Computed values

| compound | system | functional | remark | lattice thermal conductivity (LTC) with 1 × 10^17 defects/cm^3 at T = 300 K [W/m·K] | lattice thermal conductivity at 300 K for a defect concentration of 1 × 10¹⁸ cm⁻³ [W/m·K] | phonon contribution to the thermal conductivity at 300 K with 1 × 10¹⁹ defects per cm³ [W/m·K] | lattice heat conductivity for 1 × 10²⁰ defects per cubic centimetre at 300 K [W/m·K] |
|---|---|---|---|---|---|---|---|
| 4H-carborundum | point defect Na_Si, 4H, Si(k) site, neutral charge state, 3 unpaired electrons, direction-averaged | PBEsol (partly with r2SCAN force constants) + T-matrix and Boltzmann transport | the same calculation in r2SCAN missed its lab check; leaves out scattering by the defect's spin or reorientation; the change in the bonds probably reaches beyond the atoms calculated; from a small supercell, whose images affect the defect strongly | 423 | 403 | 318 | 167 |